BaNi5P3 (Cmcm)
functional: r2SCAN
Ba 5p orbital occupancy per atom: 6.0
centroid of the occupied Ba 5p PDOS (E_F = 0): -13.15 eV
Ni 3d orbital occupancy per atom: 8.9
centroid of the occupied Ni 3d PDOS (E_F = 0): -2.33 eV
P 3p orbital occupancy per atom: 4.0
centroid of the occupied P 3p PDOS (E_F = 0): -4.83 eV

strontium iron ruthenium oxide Sr4Fe3RuO12 (P4/mmm)
functional: r²SCAN+U
Fe 3d orbital occupancy per atom: 5.6
centroid of the occupied Fe 3d PDOS (E_F = 0): -6.27 eV
Ru 4d orbital occupancy per atom: 5.5
centroid of the occupied Ru 4d PDOS (E_F = 0): -4.78 eV
O 2p orbital occupancy per atom: 5.1
centroid of the occupied O 2p PDOS (E_F = 0): -3.00 eV

Y2Mg3Zn3 (R3m)
functional: r2SCAN
Y 4d orbital occupancy per atom: 3.2
centroid of the occupied Y 4d PDOS (E_F = 0): -1.86 eV
Zn 3d orbital occupancy per atom: 10
centroid of the occupied Zn 3d PDOS (E_F = 0): -7.42 eV

C5H4ClIN4O (P21/c)
functional: r²SCAN+rVV10
N 2p orbital occupancy per atom: 3.6
DOS-weighted average of E − E_VBM over occupied N 2p states: -4.73 eV
I 5p orbital occupancy per atom: 4.8
DOS-weighted average of E − E_VBM over occupied I 5p states: -1.50 eV
Cl 3p orbital occupancy per atom: 5.0
DOS-weighted average of E − E_VBM over occupied Cl 3p states: -3.41 eV